DFT results

Compound; Space group; Method; Result
SeBr2; #148; r2SCAN+D4; net magnetic moment μ 0.0 Bohr magnetons per atom
SrGd2Se4; Fd-3m; DFT-r2SCAN; "largest atom-resolved magnetic moment 6.99 μB; spontaneous magnetization 0.00 T; ferromagnetic stabilization energy relative to the lowest competing magnetic order -2 meV per magnetic atom"
TlSnF3; #63; r2SCAN+rVV10; "mass density 6.51 g/cc; atomisation energy per atom 3.94 eV per atom"
KPd3Br7; #146; r2SCAN+rVV10; volume 27 A^3/atom
VCl3; R-3; DFT-PBE; volume 28 A^3/atom
Cs5GdO4; #146; DFT-PBE; "mass density 4.45 g/cc; ΔE vs. competing phases 56 meV/atom; atomisation energy per atom 3.54 eV per atom"
Na3Ti6NbO16; #11; r2SCAN+rVV10; formation energy per atom -3.1 eV per atom
BaGaH5; #31; DFT-r2SCAN; formation energy per atom -0.3 eV per atom